Calculated properties

PBE gives Li₄AsH (space group I4₁/a) a mean electron mass of 0.32 m_e.